{"formula": "B1 PbS", "case": "P_Pb", "xc": "DD-RSH-CAM", "nearest-neighbor P-S distance (charge state +1) [Å]": 2.14, "P dopant offset from the lattice site at q = +1 [Å]": 0.58}
{"formula": "stibnite Sb2S3", "sg": "Pnma, No. 62", "case": "P_i", "xc": "HSE", "nearest-neighbor P-S distance (charge state +5) [Å]": 1.98, "nearest-neighbor P-S distance (charge state +3) [Å]": 2.05, "nearest-neighbor P-S distance (charge state +1) [Å]": 2.07, "nearest-neighbor P-S distance (charge state -1) [Å]": 2.03, "nearest-neighbor P-S distance (charge state -3) [Å]": 2.06}